Calculated properties

1. low-density a-InGaZnO₄ (ρ = 4.75 g/cm³), In atom (bonded to 5 O; 2.68 Å from the defect) at interstitial H (charge -1; as a hydroxyl; nearest metals Zn at 2.6 Å, In at 2.7 Å, Ga at 2.7 Å, Zn at 2.8 Å and Ga at 2.9 Å): LAK on r2SCAN geometries (remark: such values missed their lab check, which had only other elements; a learned potential made the glass; metals trap two of the electrons, and in HSE06 such forms are almost never as stable as charge +1; includes a lasting rearrangement of the glass) ¹¹⁵In nuclear quadrupole coupling constant (C_Q) 124 MHz
2. a-InZnO (In:Zn = 1:3), In atom (bonded to 6 O; 3.82 Å from the defect) at an O vacancy (charge +2; the missing O was bonded to 1 In and 4 Zn; nearest metals Zn at 2.0 Å, Zn at 2.0 Å, In at 2.3 Å, Zn at 2.8 Å and Zn at 2.9 Å): DFT-r2SCAN (remark: such values missed their lab check, which had only other elements; a learned potential made the glass; the sign means little, as η is near 1) ¹¹⁵In nuclear quadrupole coupling constant (C_Q) 203 MHz, η (EFG) 0.93
3. a-In–Ga–Zn–O with cation ratio In:Ga:Zn = 10:1:1, In atom (bonded to 6 O; to 5 O without the defect; 4.00 Å from the defect) at an O vacancy holding one H (charge -1; as H on metal; the missing O was bonded to 3 In; nearest metals In at 2.1 Å, In at 2.2 Å, In at 2.3 Å, In at 2.6 Å and In at 3.6 Å): HSE06 on r2SCAN geometries (remark: such values missed their lab check, which had only other elements; a learned potential made the glass; it may ionize in a larger cell; metals trap two of the electrons, and in HSE06 such forms are almost never as stable as charge +1) ¹¹⁵In nuclear quadrupole coupling constant (C_Q) 248 MHz
4. a-In–Ga–Zn–O with cation ratio In:Ga:Zn = 2:2:1, In atom (bonded to 6 O at 2.07 to 2.49 Å), quenched, defect-free, sample ID 8: r2SCAN with semicore states (remark: such values missed their lab check, which had only other elements; a learned potential made the glass) ¹¹⁵In nuclear quadrupole coupling constant (C_Q) -306 MHz
5. a-In–Ga–Zn–O with cation ratio In:Ga:Zn = 5:1:6, In atom (bonded to 5 O and 1 H; to 6 O without the defect; 1.93 Å from the defect) at an O vacancy holding one H (charge +1; as H on metal; the missing O was bonded to 1 In and 3 Zn; nearest metals Zn at 1.8 Å, In at 2.1 Å, Zn at 2.4 Å, Zn at 2.4 Å and In at 3.6 Å): HSE06 on r2SCAN geometries (remark: such values missed their lab check, which had only other elements; a learned potential made the glass) ¹¹⁵In nuclear quadrupole coupling constant (C_Q) 82 MHz
6. amorphous In-Ga-Zn oxide (In:Ga:Zn = 4:2:3), In atom (neighbours O at 2.15, 2.17, 2.27, 2.28 and 2.31 Å; H at 1.80 Å; nearest metal In at 3.04 Å; 1.8 Å from the defect) at interstitial H (charge -1; as H on metal; nearest metals In at 1.8 Å, Zn at 2.3 Å, In at 2.8 Å, Zn at 3.0 Å and Zn at 3.1 Å): LAK on r2SCAN geometries (remark: such values missed their lab check, which had only other elements; a learned potential made the glass; usually not the lowest form at this charge; the sign means little, as η is near 1) ¹¹⁵In nuclear quadrupole coupling constant (C_Q) 230 MHz, η (EFG) 0.91
7. a-InZnO (In:Zn = 5:1), In atom (bonded to 6 O at 2.04 to 2.40 Å), quenched, defect-free, sample ID 2: HSE06 on r2SCAN geometries (remark: such values missed their lab check, which had only other elements; a learned potential made the glass) ¹¹⁵In nuclear quadrupole coupling constant (C_Q) -304 MHz
8. amorphous In-Ga oxide (In:Ga = 2:1), In atom (bonded to 4 O at 2.04 to 2.07 Å), defect-free, quenched sample 1: HSE06 on r2SCAN geometries (remark: such values missed their lab check, which had only other elements; a learned potential made the glass; the sign means little, as η is near 1) ¹¹⁵In nuclear quadrupole coupling constant (C_Q) -113 MHz
9. a-InGaO (In:Ga = 3:1), In atom (bonded to 6 O at 2.09 to 2.40 Å), quenched, defect-free, sample ID 1: LAK on r2SCAN geometries (remark: such values missed their lab check, which had only other elements; a learned potential made the glass) ¹¹⁵In nuclear quadrupole coupling constant (C_Q) 152 MHz
10. a-In–Ga–Zn–O with cation ratio In:Ga:Zn = 3:1:1, In atom (bonded to 6 O; 3.00 Å from the defect) at interstitial H (charge -1; as a hydroxyl; nearest metals Ga at 2.5 Å, In at 2.7 Å, In at 3.0 Å, In at 3.0 Å and In at 3.3 Å): HSE06 on r2SCAN geometries (remark: such values missed their lab check, which had only other elements; a learned potential made the glass; it may ionize in a larger cell; metals trap two of the electrons, and in HSE06 such forms are almost never as stable as charge +1; includes a lasting rearrangement of the glass; the sign means little, as η is near 1) ¹¹⁵In nuclear quadrupole coupling constant (C_Q) 193 MHz
11. a-In–Ga–Zn–O with cation ratio In:Ga:Zn = 3:1:2, In atom (with a share of the trapped electrons; neighbours O at 2.13, 2.17 and 2.30 Å; nearest metal Ga at 2.59 Å; 5.25 Å from the defect) at an O vacancy holding one H (charge -1; as H on metal; the missing O was bonded to 2 In and 1 Ga; nearest metals In at 2.0 Å, In at 2.3 Å, Ga at 2.4 Å, Ga at 3.0 Å and Zn at 3.5 Å): DFT-r2SCAN (remark: such values missed their lab check, which had only other elements; a learned potential made the glass; metals trap two of the electrons, and in HSE06 such forms are almost never as stable as charge +1) ¹¹⁵In nuclear quadrupole coupling constant (C_Q) -406 MHz, η (EFG) 0.61
12. amorphous In-Zn oxide (In:Zn = 2:1), In atom (bonded to 4 O and 1 H; to 5 O without the defect; 2.17 Å from the defect) at an O vacancy holding one H (charge +1; as H on metal; the missing O was bonded to 4 In; nearest metals In at 2.1 Å, In at 2.2 Å, In at 2.6 Å, In at 3.0 Å and In at 3.5 Å): LAK on r2SCAN geometries (remark: such values missed their lab check, which had only other elements; a learned potential made the glass) ¹¹⁵In nuclear quadrupole coupling constant (C_Q) 147 MHz
13. a-In–Ga–Zn–O with cation ratio In:Ga:Zn = 2:1:2, In atom (bonded to 5 O; to 6 O without the defect; 2.37 Å from the defect) at an O vacancy (charge +2; the missing O was bonded to 2 In, 1 Ga and 1 Zn; nearest metals Zn at 1.9 Å, Ga at 2.0 Å, In at 2.4 Å, In at 2.6 Å and Ga at 3.3 Å): LAK on r2SCAN geometries (remark: such values missed their lab check, which had only other elements; a learned potential made the glass) ¹¹⁵In nuclear quadrupole coupling constant (C_Q) 305 MHz
14. In₂O₃ with an amorphous structure, In atom (neighbours O at 2.08, 2.13, 2.17 and 2.24 Å; H at 1.89 Å; nearest metal In at 3.17 Å; 1.88 Å from the defect) at an O vacancy holding one H (charge +1; as H on metal; the missing O was bonded to 3 In; nearest metals In at 1.9 Å, In at 2.0 Å, In at 2.9 Å, In at 3.6 Å and In at 3.7 Å): DFT-r2SCAN (remark: such values missed their lab check, which had only other elements; a learned potential made the glass) ¹¹⁵In nuclear quadrupole coupling constant (C_Q) -62 MHz, η (EFG) 0.40
15. a-In–Ga–Zn–O with cation ratio In:Ga:Zn = 1:1:2, In atom (bonded to 5 O at 2.03 to 2.22 Å), quenched, defect-free, sample ID 3: DFT-r2SCAN (remark: such values missed their lab check, which had only other elements; a learned potential made the glass) ¹¹⁵In nuclear quadrupole coupling constant (C_Q) 349 MHz, η (EFG) 0.67
16. amorphous In-Ga-Zn oxide (In:Ga:Zn = 4:1:1), In atom (neighbours O at 2.11, 2.11, 2.20, 2.21, 2.27 and 2.38 Å; nearest metal In at 3.30 Å; 2.59 Å from the defect) at interstitial H (charge +1; as a hydroxyl; nearest metals In at 2.3 Å, In at 2.6 Å, Zn at 2.6 Å, In at 2.6 Å and In at 2.8 Å): HSE06 on r2SCAN geometries (remark: such values missed their lab check, which had only other elements; a learned potential made the glass) ¹¹⁵In nuclear quadrupole coupling constant (C_Q) 118 MHz, η (EFG) 0.53
17. a-InZnO (In:Zn = 1:2), In atom (bonded to 4 O; to 5 O without the defect; 2.41 Å from the defect) at an O vacancy (charge +2; the missing O was bonded to 3 In and 2 Zn; nearest metals Zn at 2.2 Å, In at 2.4 Å, In at 2.4 Å, Zn at 2.4 Å and In at 2.6 Å): HSE06 on r2SCAN geometries (remark: such values missed their lab check, which had only other elements; a learned potential made the glass) ¹¹⁵In nuclear quadrupole coupling constant (C_Q) 186 MHz
18. a-InZnO (In:Zn = 1:5), In atom (bonded to 5 O; 3.93 Å from the defect) at an O vacancy holding one H (charge -1; as H on metal; the missing O was bonded to 1 In and 3 Zn; nearest metals Zn at 1.8 Å, Zn at 2.2 Å, In at 2.3 Å, Zn at 2.5 Å and Zn at 3.1 Å): DFT-r2SCAN (remark: such values missed their lab check, which had only other elements; a learned potential made the glass; it may ionize in a larger cell; metals trap two of the electrons, and in HSE06 such forms are almost never as stable as charge +1) ¹¹⁵In nuclear quadrupole coupling constant (C_Q) 225 MHz, η (EFG) 0.75
19. a-In–Ga–Zn–O with cation ratio In:Ga:Zn = 1:2:1, In atom (bonded to 5 O; 3.78 Å from the defect) at an O vacancy holding one H (charge -1; as H on metal; the missing O was bonded to 1 In and 2 Ga; nearest metals In at 1.6 Å, Ga at 1.7 Å, Ga at 2.0 Å, Zn at 3.4 Å and In at 3.8 Å): DFT-r2SCAN (remark: such values missed their lab check, which had only other elements; a learned potential made the glass; metals trap two of the electrons, and in HSE06 such forms are almost never as stable as charge +1) ¹¹⁵In nuclear quadrupole coupling constant (C_Q) -248 MHz, η (EFG) 0.67
20. a-In–Ga–Zn–O with cation ratio In:Ga:Zn = 2:1:1, In atom (bonded to 5 O; 3.63 Å from the defect) at interstitial H (charge -1; as a hydroxyl; nearest metals Zn at 2.5 Å, Zn at 2.6 Å, Ga at 2.7 Å, In at 2.8 Å and Ga at 3.0 Å): HSE06 on r2SCAN geometries (remark: such values missed their lab check, which had only other elements; a learned potential made the glass; the structure isn't a minimum in HSE06; metals trap two of the electrons, and in HSE06 such forms are almost never as stable as charge +1; includes a lasting rearrangement of the glass; the sign means little, as η is near 1) ¹¹⁵In nuclear quadrupole coupling constant (C_Q) 179 MHz
21. a-In–Ga–Zn–O with cation ratio In:Ga:Zn = 1:4:1, In atom (bonded to 5 O; 2.66 Å from the defect) at interstitial H (charge +1; as a hydroxyl; nearest metals Ga at 2.4 Å, Ga at 2.5 Å, Ga at 2.6 Å, Ga at 2.6 Å and In at 2.7 Å): LAK on r2SCAN geometries (remark: such values missed their lab check, which had only other elements; a learned potential made the glass) ¹¹⁵In nuclear quadrupole coupling constant (C_Q) -226 MHz
22. a-InGaO (In:Ga = 1:5), In atom (bonded to 5 O at 2.08 to 2.26 Å), quenched, defect-free, sample ID 1: LAK on r2SCAN geometries (remark: such values missed their lab check, which had only other elements; a learned potential made the glass) ¹¹⁵In nuclear quadrupole coupling constant (C_Q) -300 MHz
23. amorphous In-Zn oxide (In:Zn = 1:1), In atom (bonded to 5 O; 2.98 Å from the defect) at interstitial H (charge +1; as a hydroxyl; nearest metals Zn at 2.2 Å, Zn at 2.4 Å, Zn at 2.5 Å, In at 2.6 Å and In at 2.7 Å): HSE06 on r2SCAN geometries (remark: such values missed their lab check, which had only other elements; a learned potential made the glass; includes a lasting rearrangement of the glass) ¹¹⁵In nuclear quadrupole coupling constant (C_Q) -375 MHz
24. a-InGaO (In:Ga = 1:1), In atom (bonded to 6 O; 3.53 Å from the defect) (the higher in coupling of 2 such) at interstitial H (charge -1; as H on metal; nearest metals Ga at 1.6 Å, In at 1.8 Å, Ga at 3.3 Å, In at 3.3 Å and In at 3.5 Å): LAK on r2SCAN geometries (remark: such values missed their lab check, which had only other elements; a learned potential made the glass; usually not the lowest form at this charge; includes a lasting rearrangement of the glass) ¹¹⁵In nuclear quadrupole coupling constant (C_Q) 78 MHz